DFT results

We ran DFT (LDA) on the (0001) surface of Cu3Sn (space group P63/mmc) (6.4 Å film) and found that its density of states within about 0.2 eV of the Fermi level is 0.400 states/eV per atom. When Cu replacing Al (Cu(Al)) in rhombohedral AlBiO3 (sublattice concentration 1/8) is calculated with DFT-HSE06, the calculated widest gap near the Fermi level is 2.118 eV, the calculated gap between filled and empty levels is 1.963 eV, the net spin moment of the cell is 2 μB and the largest spin moment on one atom is 1.036 μB. We ran DFT-PBEsol on trigonal Co4NiPd (space group P3m1) and found that its density of states within about 0.2 eV of the Fermi level is 0.873 states/eV per atom, its spin polarisation near the Fermi level is -61.26 %, its shear modulus (Hill average) is 101.4 GPa, its Young's modulus (Hill average) is 265.3 GPa, its elastic constant C11 is 387.9 GPa and its elastic constant C12 is 175.5 GPa. When tetragonal AgNRhSr2 (space group P4/mmm) is calculated with r2SCAN+SOC, the volume is 22.2 Å³ per atom. We ran DFT-r2SCAN on trigonal As2BiY3 (space group P-3m1) and found that its volume is 26.8 Å³ per atom. We ran HISS on the (11-20) face of trigonal BiCaMg2P (space group P3m1) (t_film = 8.9 Å) and found that its electron affinity is 3.05 eV. When the (001) face of cubic AuHf4S8 (space group F-43m) (t_film = 15.6 Å) is calculated with MS-PBEl (remark: doubtful: it includes the strain energy of another functional's geometry), the surface energy is 0.29 J/m². When monoclinic MoSe2Te2W (space group Cm) is calculated with optB88-vdW (remark: doubtful: it includes the strain energy of another functional's geometry), the formation energy is -0.28 eV per atom. We ran SCAN+rVV10 on the (100) face of tetragonal AgCu2Mg (space group I4/mmm) (t_film = 7.7 Å) (remark: doubtful: the k-mesh, or the interpolation on it, may be too coarse) and found that its work function is 4.05 eV. When Hf6Zn5CoN2 (space group Ima2) (middle pair) is calculated with r2SCAN+SOC (remark: doubtful: the average over energy may be far from the value at the Fermi level itself, and can even change the other way), the density of states within about 0.4 eV of the Fermi level is 0.526 states/eV per atom. We ran DFT-PBEsol on the (110) face of tetragonal MgRh5Zn4 (space group P4/mmm) (t_film = 6.4 Å) and found that its density of states within about 0.2 eV of the Fermi level is 1.040 states/eV per atom. We ran MS-PBEl on the (100) surface of Al5AsSb4 (space group Imm2) (8.6 Å film) and found that its ionization potential is 5.09 eV. We ran DFT-r2SCAN on Mn on a lattice site (Mn(Rh)) in cubic elemental rhodium (Rh) (space group Fm-3m) (sublattice concentration 1/27) and found that its substitution energy is -0.94 eV. We ran PET-OMat-S (machine-learned potential) on Mo replacing vanadium (Mo(V)) in cubic V2W (space group Fd-3m) (sublattice concentration 1/16) and found that its substitution energy is 0.56 eV. We ran DFT-r2SCAN on F replacing Cl (F(Cl)) (2-fold site) in tetragonal Cl6IrK2Na (space group I4/m) (sublattice concentration 1/18) and found that its substitution energy is -1.31 eV. When Mn substituting for Zr in Co2ZrSi2 (space group I4/mmm) (1 in 5) is calculated with DFT-r2SCAN, the lattice constant a is 3.717 Å, the lattice constant c is 9.574 Å, the mean distance from the doped site to its 16 nearest neighbours is 2.950 Å and the change in volume per atom is -0.399 %. When Se substituting for Al in Al2O3 (space group Pbcn) (1 in 16) is calculated with DFT-r2SCAN, the substitution energy is 10.35 eV. When the (001) face of monoclinic Al2Pd2Zn3 (space group C2/m) (t_film = 12.6 Å) is calculated with DFT (LDA), the density of states within about 0.2 eV of the Fermi level is 0.379 states/eV per atom. We ran DFT-HSE06 on Sn substituting for Tl in Na2AgTlF6 (space group R3) (1 in 4) (remark: doubtful) and found that its calculated widest gap near the Fermi level is 2.117 eV. When hexagonal BaMo3Se3 (space group P6_3/m) is calculated with DFT-r2SCAN, the density of states within about 0.4 eV of the Fermi level is 0.481 states/eV per atom. We ran DFT-PBEsol on the neutral In vacancy (V(In)) (next to 4 P) in trigonal Al6As3In2P5 (space group P3m1) (supercell of 64 atoms) (remark: doubtful: the moment doesn't fit the electron count, so bands are partly filled on this k-mesh) and found that its net spin moment of the cell is 0.778 μB and its largest spin moment on one atom is 0.281 μB. We ran DFT (LDA) on the (100) face of tetragonal CuInNi2 (space group I-4m2) (t_film = 3.7 Å) and found that its density of states within about 0.2 eV of the Fermi level is 1.221 states/eV per atom. We ran rev-vdW-DF2 on Zn replacing In (Zn(In)) in monoclinic AlGa2InP4 (space group Pm) (sublattice concentration 1/4) (remark: doubtful: it includes the strain energy of another functional's geometry) and found that its substitution energy is 0.32 eV. When the (10-11) face of AlB2-type chromium diboride (space group P6/mmm) (t_film = 5.8 Å) is calculated with DFT-PBEsol, the density of states within about 0.2 eV of the Fermi level is 0.601 states/eV per atom and the largest spin moment on one atom is 0.000 μB. We ran DFT-r2SCAN on the neutral S vacancy (V(S)) in monoclinic Ba4Bi2S (space group C2/m) (supercell of 28 atoms) (remark: doubtful: the moment doesn't fit the electron count, so bands are partly filled on this k-mesh) and found that its net spin moment of the cell is 1.64 μB and its largest spin moment on one atom is 0.060 μB. When tetragonal PtS4Y5 (space group I4/mmm) is calculated with DFT-r2SCAN, the density of states within about 0.2 eV of the Fermi level is 0.476 states/eV per atom. We ran SG4 on a neutral Pt vacancy (site 2 of 3) in Ca2Pt4ZnSn3 (space group P-4m2) (30-atom cell) and found that its density of states within about 0.4 eV of the Fermi level is 0.476 states/eV per atom. When the (010) face of orthorhombic NbO4V (space group Cmm2) (t_film = 10.0 Å) is calculated with DFT-PBEsol, the mean distance to the nearest neighbour is 1.916 Å, the distance between the film's outermost nuclei is 9.264 Å and the shortest distance between two atoms is 1.790 Å. We ran DFT-HSE06 on the (110) face of monoclinic Ag5Ga4Zn2 (space group C2/m) (t_film = 9.0 Å) and found that its density of states within about 0.2 eV of the Fermi level is 0.253 states/eV per atom. We ran optB86b-vdW on Lu substituting for Ba in BaZrSiO5 (space group C2/c) (1 in 4) and found that its net spin moment of the cell is 0.998 μB and its largest spin moment on one atom is 0.296 μB. We ran TM on trigonal PdRh (space group P-3m1) (remark: doubtful: it includes the strain energy of another functional's geometry) and found that its formation energy is 0.08 eV per atom. We ran DFT-r2SCAN on the (11-20) face of rhombohedral Co3FeNi3 (space group R3m) (t_film = 3.7 Å) and found that its net magnetic moment is 1.66 μB per atom.